a-HfO<sub>2</sub> (6.7 OH/nm²), reaction Hf(NMe2)4 → HfC8H24N4(H)* (in which the surface's O-H bond parts, with what it took from the surface in brackets; Hf(NMe2)4 = tetrakis(dimethylamido)hafnium) at a full inhibitor layer of trimethoxy(propyl)silane (bound by Si(nPr)(OMe)3 + H* → SiC5H13O2* + CH4O; 2.5 per nm²), less one molecule per cell,, 1.19 nm² supercell; r2SCAN+rVV10 (remark: one patch of a glass that a learned potential made); length of the reacting N–H bond in the transition-state structure 1.48 Å; length of the reacting O–H bond in the transition-state structure 1.10 Å